[PBE] MgTiOs2C4 [P4mm, tetragonal]: ΔEf = 0.44 eV/atom